Computed values

As measured, InN (P63mc) has an electron affinity of 5.7 eV. According to GGA-PBE, a (10-10) slab of InN (slab thickness = 15.5 Å) has an electron affinity of 4.98 eV.
According to PBE0@PBE, a (11-20) slab of AlAsGaSb (R3m) (slab thickness = 8.3 Å) has an electron affinity of 3.54 eV.
According to PBEsol+D3, a (11-20) slab of MgTe2Zn (R3m) (slab thickness = 8.8 Å) has an electron affinity of 3.15 eV.
According to GGA-PBE, a sheet of O6Pb2SSe (remark: doubtful) has an electron affinity of 2.41 eV.
According to PBE+D3(BJ), a sheet of BiC2Nb (R3m) (layer number N = 1) (remark: doubtful) has an electron affinity of 4.88 eV.
According to GGA-PBE, a (0001) film of O2Si (~9 Å thick, outermost O replaced by Se) has an electron affinity of 4.01 eV.
According to GGA-PBE, a sheet of BiSbSe2Te (R3m) (3 layers) has an electron affinity of 4.77 eV.
According to GGA-PBEsol, a (11-20) slab of PbSSeSn (R3m) (slab thickness = 6.3 Å) has an electron affinity of 3.99 eV.
According to PBEsol+D3(BJ), a sheet of Ga2SeTe (P3m1) (3 layers thick) (remark: doubtful) has an electron affinity of 4.58 eV.
According to GGA-PBEsol, a (11-20) slab of BGaNSb (R3m) (slab thickness = 3.5 Å) has an electron affinity of 3.53 eV.
At the GGA-PBEsol level, a (110) slab of Ba3P2SZn (P4/mmm) (slab thickness = 6.6 Å) shows an electron affinity of 1.91 eV.
According to GGA-PBEsol, a (100) slab of GeO4Ti (Cmmm) (slab thickness = 12.8 Å) has an electron affinity of 6.03 eV.
In the lab, Se2Sn (P-3m1) shows an electron affinity of 5.18 eV (n-type). According to vdW-DF-cx, a sheet of 1T-Se2Sn (layer number N = 1) has an electron affinity of 5.33 eV.
At the GGA-PBEsol level, a (110) slab of thortveitite-type As2Cd2O7 (slab thickness = 10.9 Å) shows an electron affinity of 5.35 eV.
According to PBE+D3(BJ), a sheet of Sc2Sb2S3Te3 (Cm) (2 layers) (remark: doubtful) has an electron affinity of 4.26 eV.
At the HSEsol level, a sheet of BiSbSnTe4 (R3m) (2 layers thick) (remark: doubtful) shows an electron affinity of 4.40 eV.
According to PBE+D3(BJ), a sheet of Br2NbSSe (C2/m) (2 layers thick) has an electron affinity of 4.41 eV.
At the PW91 level, the (100) surface of Sc3Ga2N5 (C2/m) (9.0 Å film) shows an electron affinity of 3.17 eV.
At the GGA-PBE level, a sheet of B2PN shows an electron affinity of 3.17 eV.
According to DFT-LDA, a sheet of MoSeTe (P-3m1) (2 layers thick) has an electron affinity of 4.56 eV.
According to HSE, a sheet of As2Se3 (C2/m) (1 layer) has an electron affinity of 4.22 eV.
At the HSE level, a (110) slab of O4VY (I41/amd) (slab thickness = 5.0 Å) shows an electron affinity of 3.93 eV.
According to r²SCAN, a (110) slab of half-Heusler AsLiMg (slab thickness = 6.6 Å) has an electron affinity of 3.08 eV.
In the lab, CdTe (F-43m) shows an electron affinity of 4.28 eV (p-type). At the r2SCAN+D4 level, a (110) slab of CdTe (slab thickness = 11.7 Å) shows an electron affinity of 3.76 eV.